First-principles data

Crystal  Symmetry  Theory  Remark  Result  expt.
RhPdGa2  C2/m  DFT (r2SCAN)  -  shear modulus 48.9 GPa; Young's modulus 134 GPa; Poisson ratio 0.37; density 10.3 g/cm³; hydrostatic bulk modulus 176 GPa; universal anisotropy index 1.4  -
Nb12IrAu3  Pmmm  DFT (r2SCAN)  -  formation energy -0.22 eV/atom  -
Ag3Sn  Imm2  DFT (r2SCAN)  -  calculated band gap 0.00 eV  Ag3Sn (Pmmn): band gap = 0 eV (a metal, no gap)
GeSiAsP  P3m1  r2SCAN+rVV10  -  distance to the next valence band 0.73 eV  -
Au5InGa  P4/mmm  DFT (r2SCAN)  -  formation energy -0.10 eV/atom  -
V4Mo3Pd  P4/mmm  DFT (r2SCAN)  -  permittivity at 633 nm (ε1) -9.7; permittivity at 633 nm (ε2) 30  -
Ba2RhPt3Ge4  P-4m2  DFT (r2SCAN)  elastically unstable  elastic constant (C11) 145 GPa; elastic constant (C12) 50.7 GPa; elastic constant (C13) 69.2 GPa; elastic constant (C33) 90.6 GPa; elastic constant (C44) 51.9 GPa; elastic constant (C66) -7.9 GPa  -
LaYPd2Ga2  P-3m1  DFT (r2SCAN)  -  absorption of a small sphere in water (400 to 700 nm) 26 μm²/μm³; absorption of a small sphere in water (700 to 1350 nm) 5.8 μm²/μm³  -
TaGeAs  P4/nmm  DFT (r2SCAN)  -  quadrupole coupling size (Ge) 58.5 MHz; highest NQR line (Ge) 9.75 MHz; field gradient Vzz (As) -1.95 ×10²¹ V/m²; field gradient's asymmetry (As) 0.00; quadrupole coupling size (As) 14.7 MHz; highest NQR line (As) 7.35 MHz  -
Ba2Sr4As3O2  I4/mmm  r2SCAN+rVV10  -  bulk modulus 47 GPa  -
Zr2RuZn  P4/mmm  DFT (r2SCAN)  -  shear modulus 63.0 GPa; Young's modulus 165 GPa; Poisson ratio 0.31; density 8.11 g/cm³; hydrostatic bulk modulus 145 GPa; universal anisotropy index 0.19  -
Au2SnBi  Pmmn  r2SCAN+rVV10  -  interband ε2 (3 eV) 11; interband ε2 (5 eV) 4.8  -
V4FePt5  P4/mmm  DFT (r2SCAN)  -  net magnetic moment 0.00 μB/atom  -
Ti2CuZn3  Fmmm  DFT (r2SCAN)  -  net magnetic moment 0.30 μB/atom  -
Y2Pd3PtAl4  P-4m2  DFT (r2SCAN)  -  colour CIELAB (L*) 82; colour CIELAB (a*) 4; colour CIELAB (b*) 16; colour CIELAB (C*) 17  -
LiLaSnTe3  P2_1/m  r2SCAN+rVV10  -  field gradient Vzz (Li) 0.036 ×10²¹ V/m²; field gradient's asymmetry (Li) 0.87; quadrupole coupling size (Li) 0.035 MHz; highest NQR line (Li) 0.020 MHz; field gradient Vzz (La) 5.56 ×10²¹ V/m²; field gradient's asymmetry (La) 0.59  -